Calculated properties

Q: What does RPBE give for Mg cluster with 6 atoms on Ti(0001) (lowest-energy geometry found, no chemical reaction with the support) (remark: the same calculation in r2SCAN+rVV10 missed its lab check; a larger cell may hold a lower, longer shape; the slab's magnetism may be an artefact)?
A: The E<sub>b</sub>/n relative to isolated adatoms (positive = attractive) is 0.00 eV, the ΔE for detaching one adatom to infinite separation on the surface is 0.07 eV, the formation energy per atom relative to the bulk metal is -0.30 eV, the E<sub>b</sub>/n relative to isolated gas-phase atoms (positive = bound) is 1.63 eV, the E_4 + E_2 − E<sub>N</sub> (adsorbed clusters, N the total number of atoms) is 0.07 eV and the E_3 + E_3 − E<sub>N</sub> (adsorbed clusters, N the total number of atoms) is 0.04 eV.

Task: estimate the PBEsol result for O diffusion along the Σ13 (510)[001] symmetric tilt grain boundary in fcc Cu (remark: the same calculation in r2SCAN missed its lab check).
Answer: segregation energy from the Cu lattice interior, most stable bulk site as reference (negative = stable segregation) -1.32 eV

Task: estimate the r2SCAN result for an O atom (bonded to 2 Ga and 1 Zn; 3.98 Å from the defect) at interstitial H (charge -1; as H on metal; nearest metals Zn at 1.7 Å, Zn at 1.8 Å, Zn at 2.9 Å, Zn at 3.0 Å and Ga at 3.1 Å) in amorphous Ga-Zn oxide (Ga:Zn = 1:5) (remark: not checked against measurements; a learned potential made the glass; usually not the lowest form at this charge; without the cell's charged background, about 0.2 eV higher per unit of positive charge; with the core hole its sign may differ).
Answer: O 1s binding energy shift in the initial-state approximation, relative to the O mean in the pristine film 0.34 eV and initial-state chemical shift of the O 1s XPS binding energy from the same atom's defect-free value -0.05 eV

Q: What does HSE06 give for an O vacancy with added 2 H near the interface of amorphous Al2O3 on β-Ga2O3(-201) (3.3 Å into the β-Ga2O3 from interface 1) (remark: one site in one model; the passivant doesn't stay bonded at the defect; this method missed its lab check)?
A: The a<sub>iso</sub> (69Ga, atom with the most spin, q = +3) is 1709.4 MHz.

Q: What does r2SCAN+rVV10 give for the reaction Hf(acac)4* → Hf vacancy + Hf(acac)4(g) at a top Hf atom (originally bonded to 6 F; already out on the surface, 6.3 Å from its lattice site) on surface-fluorinated monoclinic HfO<sub>2</sub>(-111) (F coverage: 18.3 atoms/nm²) (1.31 nm² cell of a rebuilt version of the surface) (remark: not checked against measurements; a state may be metastable; crowded by its periodic images; the surface has many rebuilt forms, and lower ones may exist; the surface is metastable, as it has a lower form)?
A: The desorption energy of the volatile etch product is 3.75 eV.

Task: estimate the r2SCAN on HSE06 geometries result for a nearest-neighbor Si<sub>C</sub>–C<sub>i</sub> pair in 4H-silicon carbide (4H polytype, charge +1, spin 1/2, on the quasi-cubic site of C, about Cs symmetry, nucleus: Si with 4 C at 1.80 to 1.89 Å, 1.8 Å from the atom with the most spin) (remark: this charge is never the stable one; the isotropic part lacks core polarization).
Answer: Fermi-contact hyperfine coupling a for silicon-29 25.6 MHz and ²⁹Si anisotropic hyperfine parameter b (with A∥ = a + 2b) 1.00 MHz

Task: estimate the transition-state theory on PBEsol result for an isolated Zr adatom at a close-packed step edge of V(110) (remark: the same calculation in r2SCAN+rVV10 missed its lab check on barriers).
Answer: Γ<sub>hop</sub> per path for step descent at 25 °C 6.3e-09 s⁻¹, Γ<sub>hop</sub> per path for step descent at 100 °C 8.4e-05 s⁻¹, Γ<sub>hop</sub> per path for step descent at 250 °C 4.2 s⁻¹ and Γ<sub>hop</sub> per path for step descent at 400 °C 1700 s⁻¹

Task: estimate the HSE06 result for the K<sub>i</sub> defect in MgZn<sub>7</sub>Se<sub>8</sub> [F-43m, cubic] (alloy with an ordered atomic arrangement).
Answer: nearest-neighbour K–Zn distance, charge state +1 2.76 angstrom